Calculated properties

CoNa₃F₆ [No. 14] was studied in HSE06, where its calculated band gap equals 5.43 eV.
In the lab, BaGe2 (Pnma) shows a band gap of 1.0 eV (orthorhombic). Within HSE06, BaGe₂ [No. 62] is found to have a calculated band gap of 0.93 eV.
Within HSE06, wurtsalt ZrZnN₂ is found to have a calculated band gap of 3.21 eV.
In experiments on BaGa2GeSe6 (R3), the band gap is 2.81 eV. BaGa2GeSe6 [P1] was studied in HSE06, where its calculated band gap equals 2.88 eV.
Sb₂AsSe₂ [No. 12] was studied in HSE06, where its calculated band gap equals 0.32 eV.
As measured, AlAs (F-43m) has a band gap of 2.15 eV (zincblende, 300 K, indirect). zinc-blende AlAs [No. 216] was studied in DD-r2SCANH with spin-orbit coupling, where its calculated band gap equals 2.25 eV.
Within GW (G0W0 from r2SCAN), double perovskite NbLuBa₂O₆ is found to have a calculated band gap of 4.93 eV.
Within HSE06, CaFe2O4-type Gd₂BaO₄ is found to have a calculated band gap of 4.70 eV.
P₂Cl₄ [No. 14] was studied in an optimally tuned hybrid, where its calculated band gap equals 4.14 eV.
Within r²SCAN, KGe [No. 218] is found to have a calculated band gap of 1.32 eV.
Within r²SCAN, Ca₄LiB₃N₆ [No. 229] is found to have a calculated band gap of 2.73 eV.
Within r²SCAN, Hf3Mn2Ga6 [Pmmn] is found to have a calculated band gap of 0.00 eV.
Within r²SCAN, half-Heusler MnCoSb [F-43m] (no spin) is found to have a calculated band gap of 0.00 eV.
Within HSE06, SiSe [Pnma] is found to have a calculated band gap of 0.48 eV.
Within HSE06, GeSi₂O₆ [No. 15] is found to have a calculated band gap of 6.63 eV.
SnAl₂Cl₈ [No. 15] was studied in TASK, where its calculated band gap equals 5.33 eV.
Measurements on Zr3N4 (I-43d) find a band gap of 1.6 eV (cubic (c-Zr3N4)). Within r²SCAN, c-Zr3N4 [I-43d] is found to have a calculated band gap of 1.01 eV.
Within HSE06, SnCaF₆ [No. 225] is found to have a calculated band gap of 8.09 eV.
hexagonal Mg₃BN₃ was studied in HSE06, where its calculated band gap equals 2.53 eV.
ZnMgS₂ [No. 115] was studied in HSE06, where its calculated band gap equals 3.81 eV.
Ga₂Sr₃O₆ [No. 2] was studied in r²SCAN, where its calculated band gap equals 3.32 eV.
InSb2Se3 [C2/m] was studied in r2SCAN+rVV10, where its calculated band gap equals 0.00 eV.
Within HSE06, RbBiO2 [C2/c] is found to have a calculated band gap of 3.05 eV.
alpha-CuV2O6 [P-1] was studied in HSE06, where its calculated band gap equals 3.17 eV.
VLiK₂O₄ [No. 12] was studied in r²SCAN, where its calculated band gap equals 4.39 eV.
BaMg2S3 [Immm] was studied in r²SCAN, where its calculated band gap equals 2.38 eV.
orthorhombic Ca₂Ge was studied in HSE06, where its calculated band gap equals 0.74 eV.
Ta₂Mg₂O₇ [No. 14] was studied in HSE06, where its calculated band gap equals 4.94 eV.
Within HSE06, Er₃PrS₆ [No. 11] (remark: 4f levels left out) is found to have a calculated band gap of 1.78 eV.
LiErS2 [R-3m] was studied in GW (G0W0 from r2SCAN) (remark: 4f levels left out), where its calculated band gap equals 3.60 eV.
AlSiTe [No. 166] was studied in HSE06, where its calculated band gap equals 1.66 eV.
Within HSE06, SiBCNH₃Cl₅ [No. 11] is found to have a calculated band gap of 6.38 eV.